Computed values

When CaAuAs in P63/mmc is calculated with r2SCAN with spin–orbit coupling (remark: The undoped crystal's own electrons and holes change the coefficient by 10 μV/K or more up to 10²⁰ per cm³ at 300 K, up to 10²⁰ at 600 K and up to 10²⁰ at 900 K, and the second set's often at heavier doping and lower temperature too. Those values hang on the overlap, and on giving electrons and holes the same relaxation time. r2SCAN can close a real gap), the Seebeck coefficient along a at zero doping and T = 300 K is 30 uV/K, the Seebeck coefficient along a at zero doping and T = 600 K is 17 uV/K, the Seebeck coefficient along a at zero doping and T = 900 K is 5 uV/K, the intrinsic Scc(300 K) is 14 uV/K, the intrinsic Scc(600 K) is 25 uV/K and the intrinsic Scc(900 K) is 14 uV/K.